rev-vdW-DF2 predicts that interstitial Si in the subsurface of Al-terminated Al3Ti(110) (Si in its lowest-energy position at depths up to 2.15 Å, 1.4 atoms nm⁻²) (remark: metastable, as a structure with a displaced host atom lies over 1 eV lower) has a height of Si above the clean surface's top atoms of -1.22 Å, a distance from Si to the nearest Al of 2.30 Å, a distance from Si to the nearest Ti of 2.77 Å and a Bader charge of Si of -2.70 e.